Simulation summary

Within GGA-PBEsol, Ti4Si2N7 [P-3m1] is found to have a V/N of 9.9 A^3/atom.
CdGeTe2 [Pnma] was studied in r2SCAN+rVV10, where its heat of formation equals -0.20 eV atom⁻¹.
In4Se3 [Pnnm] was studied in r²SCAN, where its bulk modulus B equals 28 GPa.
The (100) face of CuGaS2 (copper thiogallate) [Pna21] was studied in r²SCAN, where its E_surf equals 0.55 J m⁻².
Ba2ZrSbO6 [R3] was studied in r²SCAN, where its ρ equals 6.40 g/cc, its E_compound − E_competing phases equals 51 meV/atom and its cohesion energy equals 5.83 eV atom⁻¹.
Within anisotropic Eliashberg theory in r2SCAN, MgZr3Tc8 [P3m1] (spin-orbit: if heavy) is found to have an anisotropic Eliashberg Tc (r2SCAN, with any spin-orbit correction) of 13.0 K.
Within HSE, CsBaGaSnTe4 [P21/c] is found to have a computed direct gap Eg^dir of 2.34 eV.
Within r2SCAN+rVV10, RuInGa2 [P21/c] is found to have a heat of formation of -0.33 eV atom⁻¹.
Be9O6N2 [P63/mmc] was studied in r²SCAN, where its V/N equals 6.9 A^3/atom.
CuMnS2 [I-42d] was studied in r²SCAN, where its bulk modulus B equals 74 GPa.
BaSr2V2O8 [R-3m] was studied in r2SCAN+rVV10 (remark: without LO-TO splitting), where its highest-frequency Γ mode without LO–TO splitting equals 884 cm⁻¹.
The (101) surface of OF2 [Aea2] was studied in r2SCAN+rVV10, where its E_surf equals 0.10 J m⁻².